Calculations on MgZnO2 in space group Pmc2₁ with 3.12% Nb substitution on the Zn sublattice, 6.6×10²⁰ cm⁻³ (ordered alloy, periodic array of neutral dopants, at the undoped r2SCAN lattice, no spin-orbit coupling) with r2SCAN meta-GGA (remark: not checked against measurements) yield an ε̄_d(min) − EV of the Nb d level in the conduction band, minority spin of 5.44 eV, a lower band edge of the minority-spin Nb d states inside the conduction band, above EV of 5.26 eV, a top of the minority-spin Nb d-derived conduction-band states, measured from the valence band maximum of 5.94 eV, an occupancy of the minority-spin Nb d resonance in the conduction band of 0.0 % and a Nb site projection of the spin-minority Nb d-derived conduction-band state of 57 %.